First-principles data

Crystal & System & Method & Remark & Result \\
\hline
amorphous SiO2 with 4.1 OH per nm² & reaction O-H* + HfCp(OMe)3 → O-Hf(C5H5)(OMe)2* + MeOH (HfCp(OMe)3 = (cyclopentadienyl)trimethoxohafnium) at a full inhibitor layer of bis(dimethylamino)dimethylsilane (bound by SiMe2(NMe2)2 + H* → SiC4H12N* + C2H7N; 2.1 per nm²), less one molecule per cell,, 1.45 nm² cell, gas at 10 Pa & transition-state theory on ωB97M-V//r²SCAN+rVV10 & not checked against measurements; one patch of a glass that a learned potential made; the reference layer relaxed to a lower form; the slab has a lower form; with estimated vibrations & Arrhenius activation energy at 250 °C, relative to the adsorbed state 0.17 eV; log10 of the first-order rate constant for reaction of the adsorbed species, in s⁻¹, at 250 °C 7.5; log10 kr (reverse reaction, kr in s⁻¹) at 250 °C 9.2; log10 of the reactive sticking coefficient at 250 °C -2.5 \\
clean W(110) & reaction MoCp2H2 → MoH(C5H5)2* + H* (MoCp2H2 = bis(cyclopentadienyl)dihydridomolybdenum) at a full inhibitor layer of aniline (bound by aniline → C6H6N* + ½ H2; 2.0 per nm²), less one molecule per cell,, cell footprint 1.48 nm², gas pressure set to 10 Pa & transition-state theory on optB88-vdW//r²SCAN+rVV10 & not checked against measurements; an unconfirmed saddle; with estimated vibrations & Arrhenius activation energy at 250 °C, relative to the adsorbed state 0.07 eV; log10 of the first-order rate constant for reaction of the adsorbed species, in s⁻¹, at 250 °C 12.4; log10 kr (reverse reaction, kr in s⁻¹) at 250 °C 12.7; log10 of the reactive sticking coefficient at 250 °C 0.0 \\
clean TiN (100) facet & reaction [C4H9S]* + WF6 → F* + [C4H9S]WF5 at a full inhibitor layer of butanethiol (bound by BuSH → C4H9S* + ½ H2; 5.6 per nm²), cell footprint 1.78 nm², gas pressure set to 10 Pa & transition-state theory on rev-vdW-DF2//r²SCAN+rVV10 & not checked against measurements; from a constrained structure, not a true saddle; its electronic state is in doubt; the constraint may raise the top; the reference layer relaxed to a lower form; the top may be a constrained point on the way into the layer; with estimated vibrations & Arrhenius activation energy at 400 °C, relative to the adsorbed state 1.99 eV; log10 of the first-order rate constant for reaction of the adsorbed species, in s⁻¹, at 400 °C -4.0 \\
Si3N4 (amorphous, 4.3 F and 4.3 NH per nm² of surface) & reaction N-H* + HfCl4 → N-HfCl3* + HCl, cell footprint 1.16 nm², gas pressure set to 10 Pa & transition-state theory on rev-vdW-DF2//r²SCAN+rVV10 & this method missed its lab check on sticking probabilities; its edge-sharing tetrahedra may be unusually reactive; one patch of a glass that a learned potential made; the slab has a lower form; with estimated vibrations & Arrhenius activation energy at 250 °C, relative to the adsorbed state 0.98 eV; log10 of the first-order rate constant for reaction of the adsorbed species, in s⁻¹, at 250 °C 3.6; log10 kr (reverse reaction, kr in s⁻¹) at 250 °C 10.4; log10 of the reactive sticking coefficient at 250 °C -6.6 \\
clean Ru(0001) & reaction Ru(EtCp)2 → C14H17Ru* + H* (by C-H scission; Ru(EtCp)2 = bis(ethylcyclopentadienyl)ruthenium) at a full inhibitor layer of thiophene (bound by thiophene → C4H4S*; 2.5 per nm²), cell footprint 1.57 nm², gas pressure set to 10 Pa & transition-state theory on r²SCAN+rVV10 & not checked against measurements; with estimated vibrations & Arrhenius activation energy at 250 °C, relative to the adsorbed state 0.65 eV; lg(A/s⁻¹) for the forward reaction of the adsorbed reactant, T = 250 °C 12.8; log10 of the first-order rate constant for reaction of the adsorbed species, in s⁻¹, at 250 °C 6.6; log10 kr (reverse reaction, kr in s⁻¹) at 250 °C 12.7; log10 of the reactive sticking coefficient at 250 °C -3.0 \\
amorphous HfO2 with 6.7 OH/nm² & reaction Hf(NMe2)4 → HfC8H24N4(H)* (in which the surface's O-H bond parts, with what it took from the surface in brackets; Hf(NMe2)4 = tetrakis(dimethylamido)hafnium) at a full inhibitor layer of chlorotrimethylsilane (bound by SiMe3Cl + H* → SiC3H9* + HCl; 2.5 per nm²), cell footprint 1.19 nm², gas pressure set to 10 Pa & transition-state theory on rev-vdW-DF2//r²SCAN+rVV10 & not checked against measurements; one patch of a glass that a learned potential made; with estimated vibrations & Arrhenius activation energy at 250 °C, relative to the adsorbed state 0.39 eV; log10 of the first-order rate constant for reaction of the adsorbed species, in s⁻¹, at 250 °C 7.1; log10 of the forward rate per site in s⁻¹ at 250 °C, ignoring the reverse reaction -4.6 \\